At the DFT-r2SCAN level, Pt5Ge2 in #15 shows an electrons per atom (filled shells, Pt 5d) of 9.0, a band centre from the Fermi level (filled shells, Pt 5d) of -3.39 eV, an electrons per atom (filled shells, Ge 4s) of 1.4, a band centre from the Fermi level (filled shells, Ge 4s) of -9.43 eV, an electrons per atom (filled shells, Ge 4p) of 2.6 and a band centre from the Fermi level (filled shells, Ge 4p) of -4.56 eV.
At the DFT-r2SCAN level, Rb2GeB4O9 in #4 shows an electrons per atom (filled shells, Rb 4p) of 6.0, a band centre from the valence band top (filled shells, Rb 4p) of -9.03 eV, an electrons per atom (filled shells, Ge 4s) of 0.6, a band centre from the valence band top (filled shells, Ge 4s) of -8.23 eV, an electrons per atom (filled shells, Ge 4p) of 1.0 and a band centre from the valence band top (filled shells, Ge 4p) of -4.93 eV.
According to r2SCAN+U, CsRb2V3F12 in P-1 has an electrons per atom (filled shells, F 2p) of 5.7 and a band centre from the valence band top (filled shells, F 2p) of -4.75 eV.
According to DFT-r2SCAN, LaRhAg in #63 has an electrons per atom (filled shells, Ag 4d) of 9.8 and a band centre from the Fermi level (filled shells, Ag 4d) of -4.50 eV.